Task: estimate the DFT-HSE06 result for Ni(Pt) in Ir2Pt (P-3m1) (1/9 substitution).
Answer: substitution energy -0.04 eV

Q: What does optB88-vdW give for Na substituting for Zr in 1T-ZrTe2 (P-3m1) (1 in 9) (remark: doubtful: it includes the strain energy of another functional's geometry)?
A: The substitution energy is 2.46 eV.

Q: What does PET-OMat-S (machine-learned potential) give for Y(Sc) in MgSc2Si2 (P4/mbm) (1/12 substitution)?
A: The substitution energy is -0.05 eV.

Q: What does PET-OMat-S (machine-learned potential) give for Cd substituting for Mg (next to 12 Mg) in Mg7Sb (Fm-3m) (1 in 28)?
A: The substitution energy is -0.41 eV.

Q: What does DFT-r2SCAN give for Na(Ca) in CaFePN (P4/nmm) (1/8 substitution)?
A: The substitution energy is 2.26 eV.

Q: What does PET-OMat-S (machine-learned potential) give for Cu(Ge) in Cr3Ge (Pm-3n) (1/8 substitution)?
A: The substitution energy is 1.60 eV.

Q: What does DFT-r2SCAN give for Cs(Rb) (site 1 of 2) in rubidium chloride (RbCl) (R3m) (1/14 substitution)?
A: The substitution energy is 0.02 eV.

Q: What does SevenNet-l3i5 (machine-learned potential) give for Cu(Cd) (site 1 of 3) in MgCd3Hg3S7 (P1) (1/6 substitution)?
A: The substitution energy is 1.09 eV.

Task: estimate the DFT (LDA) result for Pt(Ni) (8-fold site) in Ti3Ni4 (R-3) (1/16 substitution) (remark: doubtful: it includes the strain energy of another functional's geometry).
Answer: substitution energy -0.60 eV

Q: What does DFT-HSE06 give for Nb(Zr) in cubic Laves phase ZrMo2 (1/8 substitution) (remark: doubtful: it includes the strain energy of another functional's geometry)?
A: The substitution energy is 0.50 eV.

Q: What does DFT-r2SCAN give for Zn(Cu) in Ti5CuSb2 (C2/c) (1/4 substitution)?
A: The substitution energy is -0.46 eV.

Q: What does DFT-r2SCAN give for I(Te) in Be2SeTe (I-42d) (1/16 substitution) (remark: doubtful)?
A: The substitution energy is 1.99 eV.

Task: estimate the MACE-MPA-0 (machine-learned potential) result for As(S) (site 1 of 3) in indium sulfide (In2S3) (I4_1/amd) (1/24 substitution).
Answer: substitution energy 1.48 eV

Task: estimate the DFT-r2SCAN result for Pb(Sn) (next to 4 Sn and 2 Te) in Sn3Te (P4/mmm) (1/24 substitution).
Answer: substitution energy -0.12 eV

Q: What does DFT-PBEsol give for P substituting for N in Nb2WCN2 (P-6m2) (1 in 8)?
A: The substitution energy is 2.13 eV.

Task: estimate the DFT-HSE06 result for Mg(Al) (site 2 of 4) in Ga2Al4AsSb5 (P3m1) (1/16 substitution) (remark: doubtful: it includes the strain energy of another functional's geometry).
Answer: substitution energy 0.68 eV

Q: What does DFT (LDA) give for P(O) (site 6 of 7) in PbZr3O7 (P2_1/m) (1/28 substitution) (remark: doubtful: it includes the strain energy of another functional's geometry)?
A: The substitution energy is 8.62 eV.

Task: estimate the DFT-HSE06 result for Ga(Zn) in Zr3Pd3Zn2Al (Cm) (1/12 substitution).
Answer: substitution energy -0.76 eV

Task: estimate the DFT-HSE06 result for S substituting for Br (next to 1 Ca and 2 Pb) in a sheet of Ca2PbBr6 (1 in 18).
Answer: substitution energy 2.57 eV

Task: estimate the DFT (LDA) result for In(Sn) (site 2 of 2) in Zr2Sn3S10 (P-3m1) (1/9 substitution) (remark: doubtful: it includes the strain energy of another functional's geometry).
Answer: substitution energy 0.65 eV

Task: estimate the TM result for Sn(Nb) in double perovskite strontium aluminum niobate (1/4 substitution) (remark: doubtful: it includes the strain energy of another functional's geometry).
Answer: substitution energy 5.67 eV

Task: estimate the DFT-HSE06 result for Sc(Y) in MgYCu2 (Fm-3m) (1/8 substitution).
Answer: substitution energy 0.04 eV

Task: estimate the DFT-PBEsol result for Cd(Ga) (site 2 of 3) in Ga2AlSb3 (Pmm2) (1/8 substitution).
Answer: substitution energy 0.65 eV

Task: estimate the DFT (LDA) result for C(P) (next to 1 Ga and 3 In) in InGa2P3 (Pmn2_1) (1/12 substitution).
Answer: substitution energy 2.87 eV

Q: What does LAK give for Cs substituting for Rb in RbH3O2 (Cmc21) (1 in 6) (remark: doubtful: it includes the strain energy of another functional's geometry)?
A: The substitution energy is 0.09 eV.

Task: estimate the PET-MAD-S 1.6 (machine-learned potential) result for Bi substituting for Sb in A15 V3Sb (Pm-3n) (1 in 8).
Answer: substitution energy 1.42 eV

Q: What does DFT (LDA) give for P(Se) (site 4 of 4) in Mo3ReSe8 (Imm2) (1/16 substitution) (remark: doubtful: it includes the strain energy of another functional's geometry)?
A: The substitution energy is -0.17 eV.

Task: estimate the vdW-DF result for Br(C) (4-fold site) in Al6C3N2 (R-3m) (1/9 substitution) (remark: doubtful: it includes the strain energy of another functional's geometry).
Answer: substitution energy 3.38 eV

Task: estimate the DFT (LDA) result for P(S) (site 2 of 6) in ScAs3S6 (P2_1/m) (1/24 substitution) (remark: doubtful: it includes the strain energy of another functional's geometry).
Answer: substitution energy 1.93 eV

Task: estimate the DFT-PBEsol result for Sb substituting for Ge (site 3 of 3) in ScMn6Ge6 (P6/mmm) (1 in 18).
Answer: substitution energy 0.22 eV

Q: What does AM05 give for Ir(Ru) in MgSc3Ru2 (P4/mmm) (1/8 substitution) (remark: doubtful: it includes the strain energy of another functional's geometry)?
A: The substitution energy is -1.02 eV.

Q: What does MACE-MPA-0 (machine-learned potential) give for H(O) (next to 2 Zr) in PZT 50/50 (Pb2ZrTiO6) (Cm) (1/18 substitution)?
A: The substitution energy is 4.06 eV.